{"compound": "Bi2MnRuO8", "space_group": "Cmmm", "method": "r²SCAN+U", "DOS at EF with SOC [per eV per atom]": 0.16}